Calculated properties

* cubic YbB12 in Fm-3m, cubic: LDA (remark: doubtful: it includes the strain energy of another functional's geometry) E_f -0.19 eV per atom
* In3GaAl2As2P4 in Cm: SCAN+rVV10 (remark: doubtful: it includes the strain energy of another functional's geometry) E_f -0.44 eV per atom
* monoclinic Zr2Ti2N3 in C2/m, monoclinic: MS0 (remark: doubtful: it includes the strain energy of another functional's geometry) E_f -1.66 eV per atom
* orthorhombic Y4Sb3Te in Cmmm, orthorhombic: SG4 (remark: doubtful: it includes the strain energy of another functional's geometry) E_f -1.26 eV per atom
* trigonal NaIrS2 in P-3m1, trigonal: HSE06 (remark: doubtful: it includes the strain energy of another functional's geometry) E_f -0.87 eV per atom
* orthorhombic CuAsSe2 in Pna21, orthorhombic: HSE06 E_f -0.12 eV per atom [expt.: CuAsSe2 (phase not stated): formation enthalpy = -73.8 kJ/mol (298 K, EMF)]
* orthorhombic BaSr3Ca4Bi4S2 in Amm2, orthorhombic: PET-OMAD-S (machine-learned potential) E_f -1.31 eV per atom
* monoclinic Cd2Mg3HgZn2S8 in C2, monoclinic: PET-OMAD-S (machine-learned potential) E_f -0.91 eV per atom